DFT results

r²SCAN run on AuSn (P21/m), (001) surface, ending in Au over Sn finished: surface formation energy = 0.50 J/m^2
r²SCAN run on strontium sulfide (Pm-3m), (111) slab, outermost layer a half-occupied layer of S, subsurface Sr finished: surface formation energy = 0.57 J/m^2
r²SCAN run on Mg4ZrAg (P4/mmm), (100) slab, outermost layer a half-occupied layer of Mg2Ag, subsurface Mg2Zr finished: surface formation energy = 1.20 J/m^2
r²SCAN run on face-centered cubic nickel, (110) slab, outermost layer a half-occupied layer of Ni, subsurface Ni finished: surface formation energy = 2.54 J/m^2; vs experimental value: Ni (Fm-3m): mean surface energy = 2.28 J/m² (crystal-vapor)
r²SCAN run on LaCo3Ga2 (P6/mmm), (20-21) surface, ending in half a plane of Ga over 2 Co finished: surface formation energy = 1.38 J/m^2
r2SCAN+rVV10 run on MgCd2Se2S (Cmc21), (110) slab, outermost layer MgCdSeS, subsurface CdSe finished: surface formation energy = 0.57 J/m^2
r²SCAN run on yttrium oxyfluoride (Pnma), (100) slab, outermost layer O, subsurface Y finished: surface formation energy = 1.20 J/m^2
r2SCAN+U run on Y5Co2O12 (P1), (010) surface, ending in 2 Y over 4 O finished: surface formation energy = 1.64 J/m^2
r²SCAN run on ZrCuSiAs-type LaZnAsO (P4/nmm), (100) surface, ending in LaZnAsO over LaZnAsO finished: surface formation energy = 0.92 J/m^2
r2SCAN+rVV10 run on Ba2GdCl7 (P21/c), (102) slab, outermost layer 2 Cl, subsurface Cl finished: surface formation energy = 0.34 J/m^2
r²SCAN run on Li2CdSiO4 (Pmn21), (110) slab, outermost layer Cd, subsurface O finished: surface formation energy = 0.84 J/m^2
r²SCAN run on lacunar spinel GaTi4S8, (100) slab, outermost layer 2 S, subsurface 2 S and 2 Ti finished: surface formation energy = 0.36 J/m^2
r2SCAN+U run on Magnéli phase Ti6O11, (010) slab, outermost layer O, subsurface TiO finished: surface formation energy = 1.10 J/m^2
r²SCAN run on potassium hexafluoroniobate (P42/mcm), (110) slab, outermost layer F, subsurface 2 F finished: surface formation energy = 0.16 J/m^2
r²SCAN run on Al2Ge2O7 (P21/c), (010) slab, outermost layer 2 O, subsurface Al finished: surface formation energy = 1.20 J/m^2
r²SCAN run on La2YRhAl3Si2 (Amm2), (010) surface, ending in La over Si finished: surface formation energy = 1.03 J/m^2
r2SCAN+rVV10 run on K2PdSe2 (Immm), (010) surface, ending in Se over K2Pd finished: surface formation energy = 0.61 J/m^2
r²SCAN run on SrVO2(PO4) (P21/c), (001) slab, outermost layer O, subsurface Sr finished: surface formation energy = 0.71 J/m^2
r²SCAN run on Yb2MgS4 (Fd-3m), (111) slab, outermost layer a half-occupied layer of Yb, subsurface Mg finished: surface formation energy = 0.76 J/m^2
r²SCAN run on TmPdGa2 (Cmcm), (110) surface, ending in 2 Ga over Pd finished: surface formation energy = 1.59 J/m^2
r²SCAN run on Pd7Ga3 (C2/m), (510) slab, outermost layer Pd, subsurface Pd and Pd3Ga3 finished: surface formation energy = 1.40 J/m^2
r2SCAN+rVV10 run on black phosphorus (Cmce), (010) slab, outermost layer P, subsurface P finished: surface formation energy = 0.22 J/m^2
r²SCAN run on dimolybdenum nitride (P63/mmc), (10-10) slab, outermost layer Mo2N, subsurface Mo2N finished: surface formation energy = 2.87 J/m^2
r²SCAN run on CaPtSi (P213), (100) surface, ending in Si over Ca finished: surface formation energy = 1.37 J/m^2